[DFT (r2SCAN)] NbGaBr₆ [R3̄, no. 148]: effective mass of electrons = 0.54 m_0
[DFT-PBEsol] PbP₂O₆ [C2/m, no. 12] (remark: doubtful): effective mass of electrons = 0.56 m_0
[rev-vdW-DF2] Ca3SeTe2 [Immm] (remark: doubtful): effective mass of electrons = 0.34 m_0
[DFT (LDA)] ordered Ga₀.₅Al₀.₅S [P6̄m2, no. 187]: effective mass of electrons = 0.64 m_0
[DFT (r2SCAN)] PdPt₃Ag₂S₆ [C2/m, no. 12] (remark: doubtful): effective mass of electrons = 0.26 m_0
[optB86b-vdW] BiSeI [P6₃mc, no. 186]: effective mass of electrons = 0.68 m_0
[PBEsol+D3(BJ)] Ba₃SSe₂ [Immm, no. 71] (remark: doubtful): effective mass of electrons = 0.37 m_0
[DFT-PBEsol] Hf₂N₂S [I4/mmm, no. 139] (remark: doubtful): effective mass of electrons = 0.31 m_0
[rMS-RPBEl] Cd₂HgZnS₄ [P3m1, no. 156]: effective mass of electrons = 0.12 m_0
[PBEsol+U] CdMn2TiO6 [R3]: effective mass of electrons = 4.07 m_0
[optB86b-vdW] BiGaWO₆ [P312, no. 149]: effective mass of electrons = 0.69 m_0
[HSE06+D3(BJ)] Sb₂S₂Se [R3m, no. 160]: effective mass of electrons = 0.32 m_0